Simulation summary

[MACE-MPA-0 (machine-learned potential)] rhombohedral Pt₃CoCa₂ [R-3m, no. 166] (remark: not the ground state; without LO-TO splitting): highest optical phonon frequency at Γ = 213 1/cm
[r2SCAN+D3(BJ)] C6N6O3 [P21/c], at 4 GPa (remark: without LO-TO splitting): highest optical phonon frequency at Γ = 2347 1/cm
[MACE-MPA-0 (machine-learned potential)] YScCu2O2Se2 [P4mm] (remark: without LO-TO splitting): highest optical phonon frequency at Γ = 485 1/cm
[SevenNet-l3i5 (machine-learned potential)] Sc5As4Se [Immm] (remark: without LO-TO splitting): highest optical phonon frequency at Γ = 222 1/cm
[PET-MAD-S 1.6 (machine-learned potential)] tetragonal HfK₂ClBr₅ [I4mm, no. 107] (remark: without LO-TO splitting): highest optical phonon frequency at Γ = 299 1/cm
[PET-OMat-S (machine-learned potential)] trigonal Sn₂PbS₃ [P-3m1, no. 164], on the lattice of PbSn2Se3 (remark: without LO-TO splitting): highest optical phonon frequency at Γ = 198 1/cm
[PET-MAD-S 1.6 (machine-learned potential)] tetragonal Au₄ScCa₃ [P4/mmm, no. 123] (remark: without LO-TO splitting): highest optical phonon frequency at Γ = 216 1/cm
[PBEsol] orthorhombic SnTa₅ [Cmmm, no. 65] (remark: without LO-TO splitting): highest optical phonon frequency at Γ = 213 1/cm
[SevenNet-0 (machine-learned potential)] ScInAl2O6 [Cm] (remark: without LO-TO splitting): highest optical phonon frequency at Γ = 752 1/cm
[MACE-MPA-0 (machine-learned potential)] tetragonal Ga₂Ni₁₂MoTa [I4/mmm, no. 139] (remark: without LO-TO splitting): highest optical phonon frequency at Γ = 257 1/cm
[MACE-MPA-0 (machine-learned potential)] rhombohedral Zn₅Cd₂Se₇ [R3m, no. 160] (remark: without LO-TO splitting): highest optical phonon frequency at Γ = 223 1/cm
[MACE-MPA-0 (machine-learned potential)] rhombohedral Mo₂HfC₂ [R-3m, no. 166] (remark: without LO-TO splitting): highest optical phonon frequency at Γ = 556 1/cm
[LDA] Pb2HfNbO6 [Fm-3m] (remark: without LO-TO splitting): highest optical phonon frequency at Γ = 830 1/cm
[PBEsol] orthorhombic Cu₄Ni₃Ru [Cmm2, no. 35] (remark: without LO-TO splitting): highest optical phonon frequency at Γ = 297 1/cm
[BLYP] rhombohedral CsIO₃ [R3m, no. 160], -2.4% biaxial strain in the (0001) plane (remark: without LO-TO splitting): highest optical phonon frequency at Γ = 641 1/cm
[MACE-MPA-0 (machine-learned potential)] rhombohedral InDySe₂ [R-3m, no. 166] (remark: without LO-TO splitting): highest optical phonon frequency at Γ = 170 1/cm
[SevenNet-0 (machine-learned potential)] orthorhombic Ga₂Mg₅Ba [Immm, no. 71] (remark: without LO-TO splitting): highest optical phonon frequency at Γ = 220 1/cm
[N12] tetragonal AgZrHf [P4/nmm, no. 129] (remark: without LO-TO splitting): highest optical phonon frequency at Γ = 194 1/cm
[MACE-MPA-0 (machine-learned potential)] hexagonal PdCaP [P6₃/mmc, no. 194] (remark: without LO-TO splitting): highest optical phonon frequency at Γ = 237 1/cm
[PBEsol] RhNi7 [Fm-3m] (remark: without LO-TO splitting): highest optical phonon frequency at Γ = 314 1/cm
[PET-OMat-S (machine-learned potential)] tetragonal Co₂TiSc [P4/mmm, no. 123] (remark: without LO-TO splitting): highest optical phonon frequency at Γ = 305 1/cm
[PET-OMat-S (machine-learned potential)] tetragonal Ni₂Co₃Si₅ [P4/mmm, no. 123] (remark: without LO-TO splitting): highest optical phonon frequency at Γ = 361 1/cm
[rVV10] monoclinic C₃F₅AuClN [P2₁/m, no. 11] (remark: without LO-TO splitting): highest optical phonon frequency at Γ = 2141 1/cm
[PBEsol] trigonal Bi₂Zn₂Ba [P-3m1, no. 164] (remark: without LO-TO splitting): highest optical phonon frequency at Γ = 143 1/cm